Computed values

We ran r²SCAN on K2SmMoO4(PO4) (Ibca, orthorhombic) and found that its electron band mass is 6.60 m₀.
When LiCd2AlTe4 (I-4) is calculated with r2SCAN + spin-orbit coupling, the spin-orbit split-off energy is 0.82 eV, the hole-band spin splitting is 0.00 meV, the magnitude of the conduction-band spin splitting is 0.00 meV and the conduction-band spin-splitting coefficient α is 0.14 eV Å.
When BiSbSe3 (Pnma) is calculated with r2SCAN+rVV10, the average QTAIM charge of Bi is 1.13 e, the average QTAIM charge of Sb is 1.01 e and the average QTAIM charge of Se is -0.72 e.
We ran r2SCAN+rVV10 on C2H4O6P2Sn2 (P21/c, monoclinic) and found that its splitting of the top two valence bands is 0.00 eV.
When Nb2F5 (Im-3m, cubic) is calculated with r²SCAN, the me* (DOS) is 12 m₀, the CB effective density of states at 300 K is 1.1e+21 per cm³, the separation between the lowest conduction band and the next one of the same spin is 1.09 eV, the spin splitting between the conduction band edges is 0.91 eV, the effective mass of holes is 27 m₀ and the m*_DOS,h is 7.6 m₀.
When Mg3Zn2Ga3 (Cmcm, orthorhombic) is calculated with r²SCAN, the L* (CIELAB colour) is 87, the a* coordinate in CIELAB color space is -1, the CIE b* is -3 and the chroma C* is 3.
When Na2AgMgBr5 (Cmc21, orthorhombic) is calculated with r2SCAN+rVV10, the effective mass of holes in the c direction is 1.9 m₀, the a-axis hole effective mass is 3.7 m₀ and the mh* along b is 8.8 m₀.
We ran r2SCAN+rVV10 on C10H10F6N2O4 (P21/c, monoclinic) and found that its mh* along b is 2.3 m₀ and its hole mass mh at 21 degrees from [101] is 3.7 m₀.
We ran r2SCAN+rVV10 on Y3Bi2P (P-3m1, trigonal) and found that its Y–P nearest-neighbor distance is 2.89 Å and its Y–Bi nearest-neighbor distance is 3.10 Å.
We ran r²SCAN on RhGa2Ge (Cmcm, orthorhombic) and found that its EFG Vzz (Ge) is 19.5 ×10²¹ V/m², its ηQ(Ge) is 0.66, its magnitude of the Ge quadrupole coupling constant is 92.3 MHz and its maximum germanium nuclear quadrupole resonance (NQR) frequency is 14.8 MHz.
When MoGa5 (P6322, hexagonal) is calculated with r²SCAN, the interband ε2 at 0.5 eV is 11, the interband ε2 at 0.75 eV is 26, the interband ε2 at 1 eV is 34, the interband ε2 at 1.25 eV is 45, the interband ε2 at 1.5 eV is 35 and the interband ε2 at 2 eV is 32.
When Ca2ZrPt3Si4 (P-4m2) is calculated with r²SCAN, the formation energy is -0.93 eV/atom.
We ran r2SCAN+U on Mn5Fe(PO4)6 (P1, triclinic) and found that its atomic volume is 12.0 Å3/atom.
When NbNi2B2 (I4/mmm, tetragonal) is calculated with r²SCAN, the elastic stiffness constant C11 is 461 GPa, the elastic stiffness constant C12 is 211 GPa, the elastic stiffness constant C13 is 172 GPa, the elastic stiffness constant C33 is 524 GPa, the elastic stiffness constant C44 is 189 GPa and the elastic stiffness constant C66 is 229 GPa.
When NbVMoRu (P4mm, tetragonal) is calculated with r²SCAN, the atomic volume is 15.1 Å3/atom.
When NiGeO3 (R-3, rhombohedral) is calculated with r2SCAN+U, the VB1–VB2 splitting in the spin channel of the VBM is 0.00 eV.